Crystal	Symmetry	Method	Calculated minimum direct band gap [eV]	Calculated band-gap energy (incl. SOC) [eV]
monoclinic gallium niobate (GaNbO4)	C2/m, monoclinic	hybrid DFT (HSE06)	5.41	5.12